Computed values

ordered Hf₀.₇₅Zr₀.₂₅O₂ (space group I4̄2m, no. 121)
functional: HSE06 hybrid DFT
calculated largest gap near EF: 6.122 eV
calculated ε(lowest unoccupied) − ε(highest occupied): 6.122 eV

TaNb2Co9 (space group R-3m)
functional: MACE-MPA-0 (machine-learned potential)
E_form: -0.17 eV atom⁻¹

Tl₃CdSb (space group P2₁/m, no. 11)
functional: GGA-PBEsol
V/N: 27.2 Å3/atom

Mg4Pt2Ga3 (space group C2/m)
functional: GGA-PBEsol
V/N: 17.6 Å3/atom

(100) InAl₂NP₂ surface (space group Imm2, no. 44), 3.8 Å slab
functional: HSE06 hybrid DFT
EA: 3.12 eV

(110) Pb₇S₅Se₂ surface (space group P1̄, no. 2), 8.2 Å slab
functional: GGA-PBEsol
calculated band gap: 1.01 eV

Cs₂RbGaF₆ (space group Fm3̄m, no. 225), chlorine-for-fluorine substitution, 1 out of 18
functional: HSE06 hybrid DFT
calculated largest gap near EF: 7.021 eV
calculated ε(lowest unoccupied) − ε(highest occupied): 7.021 eV

Ag5Al (space group Cmmm)
functional: r2SCAN meta-GGA
V/N: 16.9 Å3/atom

Ba6Cu3AlGa20 (space group C222)
functional: HSE06 hybrid DFT
remark: doubtful
near-Fermi-level density of states (DOS, window half-width ≈ 0.4 eV): 0.288 states/eV per atom

In₆N₂P₃Sb (space group Pm, no. 6), silicon-for-phosphorus substitution (site 2 of 3), 1 out of 6
functional: optB88-vdW
near-Fermi-level density of states (DOS, window half-width ≈ 0.4 eV): 0.199 states/eV per atom

Cd2HgS3 (space group Cmc21)
functional: HSE06 hybrid DFT
a-axis length: 12.54 Å
b-axis lattice constant: 7.238 Å
c-axis lattice parameter: 6.807 Å
mass per unit volume: 5.609 g/cm³
avg. NN distance rNN: 2.552 Å
minimum nearest-neighbour distance: 2.550 Å

ordered Zn₀.₃₇₅Cd₀.₆₂₅Te (space group P1, no. 1)
functional: r²SCANh
calculated band gap: 1.92 eV